Task: estimate the DFT-r2SCAN result for orthorhombic LaZn$_{2}$GeN in Cmcm.
Answer: calculated band gap 0.00 eV